[DFT-HSE06] lithium magnesium ruthenium hydride (LiMg2RuH7) (space group P63/mmc, no. 194), (10-10) surface plane, terminated by Mg2H3 over 4 H, from the bulk band edges: VBM depth below vacuum = 6.00 eV
[r2SCAN+rVV10] (11-20)-oriented wurtzite zinc telluride surface, terminated by ZnTe over ZnTe, from the bulk band edges: VBM depth below vacuum = 5.27 eV; vs observed: ZnTe (phase not stated): ionisation energy 5.76 eV (photothreshold)
[DFT-r2SCAN] RbH2PO3 (space group P21/c), (011) surface, ending in H over H2O4, from the bulk band edges: VBM depth below vacuum = 6.86 eV
[DFT-r2SCAN] hafnium nickel antimonide (Hf3Ni4Sb4) (space group I-42m, no. 121), (001) surface plane, terminated by a half-occupied layer of Ni over HfSb2, from the bulk band edges: VBM depth below vacuum = 4.75 eV
[DFT-HSE06] mercury zinc telluride (HgZn2Te3) (space group Cc, no. 9), (010) surface plane, terminated by HgZnTe2 over Te, from the bulk band edges: VBM depth below vacuum = 5.53 eV
[DFT-r2SCAN] SrVN2 (space group P21/c), (001) surface, ending in Sr over N, from the bulk band edges: VBM depth below vacuum = 2.63 eV
[DFT-r2SCAN] lutetium bismuth oxide (LuBiO3) (space group Pnma, no. 62), (100) surface plane, terminated by 2 O over BiO, 2 Lu, BiO, 2 O, 2 O and BiO, from the bulk band edges: VBM depth below vacuum = 6.01 eV
[r2SCAN+rVV10] (110)-oriented BeCu2GeTe4 surface (space group I-4, no. 82), terminated by CuBeTe2 over CuGeTe2, from the bulk band edges: VBM depth below vacuum = 5.26 eV
[DFT-r2SCAN] (110)-oriented stannite GaZn2CuS4 surface, terminated by Zn2S2 over CuGaS2, from the bulk band edges: VBM depth below vacuum = 5.65 eV
[r2SCAN+rVV10] Tl3PS4 (space group Pnma), (011) surface, ending in S over S, from the bulk band edges: VBM depth below vacuum = 5.59 eV
[DFT-r2SCAN] magnesium chromium sulfide (Mg5CrS6) (space group C2/m, no. 12), (111) surface plane, terminated by Mg2S2 over MgCrS2, from the bulk band edges: VBM depth below vacuum = 3.65 eV
[DFT-r2SCAN] sodium neodymium osmium oxide (NaNd2OsO6) (space group P21/c, no. 14), (11-3) surface plane, terminated by O over 2 O, from the bulk band edges (remark: 4f levels left out): VBM depth below vacuum = 4.91 eV